r2SCAN meta-GGA run on InGaZnO₄ in the amorphous state, O atom (neighbours Ga at 1.90 Å (which has 4 O), Zn at 2.00 Å (4 O), Zn at 2.06 Å (3 O), Zn at 2.10 Å (4 O); 3.1 Å from the defect) at an O vacancy holding one H (charge 0; as H on metal; the missing O was bonded to 3 In and 1 Zn; nearest metals Zn at 1.8 Å, In at 1.9 Å, In at 2.3 Å, In at 2.3 Å and Ga at 3.5 Å) (remark: a learned potential made the glass; it may ionize in a larger cell; this form is never the stable one in HSE06) finished: local s spin magnetization inside the PAW sphere = 0.009 electrons, spin-up minus spin-down p occupancy of the atom's PAW sphere = 0.024 electrons